First-principles data

K2TeCl4 (#123) / an independent-particle absorption spectrum (r2SCAN, shifted to HSE06's gap) / high-frequency dielectric constant ε_∞ in the independent-particle approximation: 3.33 / variation of the optical absorption onset with polarisation: 0.28 eV / computed optical absorption edge minus bandgap: 2.43 eV